Simulation summary

Calculations on the (100) surface of NaYTiO4 (space group Pbcm) (ending in Na over O) with r²SCAN yield a surface relaxation Δz of the outer Na atoms (relative to the slab center, outward positive) of -0.06 Å.
Calculations on a hexagonal GaMg2(10-10) slab (space group P-62c) (terminated by Mg over Mg and 2 Ga) with r²SCAN yield a surface relaxation Δz of the outer Mg atoms (relative to the slab center, outward positive) of -0.04 Å.